SiCl3N(C(CH3)(NCH(CH3)2))(CH(CH3)2) adsorbed on the mixed Co/Si termination of CoSi2(110)
functional: rev-vdW-DF2
remark: a lower, chelated state may have been missed
max. C-C bond length (adsorbate): 1.53 angstrom
length of the longest C-N bond within the adsorbed species: 1.51 angstrom
d_N–Si of the adsorbed species: 1.72 angstrom
length of the longest Si-Cl bond within the adsorbed species: 2.09 angstrom